Computed values

Zr–O bond cleavage by HF in the zirconium silicate cluster model Zr(OSiH3)2(OH)-OSiH3 in aqueous solution, 3 further explicit waters, etchant at 1 mol/L, a path on which the metal first binds the new group by r2SCAN-D4/SMD//B3LYP-D4 (remark: this method missed its lab check; the metal has fewer neighbors than in many solids, so may react far more easily than its film; the metal may hold too few waters; ωB97M-V's barriers on metals are below measured ones; forms with a further bridge, which can be much lower, were left out) => overall free-energy barrier ΔG‡ (25 °C, largest climb from the reactants or any earlier minimum) 51.8 kJ mol⁻¹, log10(k_Eyring/s⁻¹) per bond at 25 °C with 1 mol/L etchant 3.7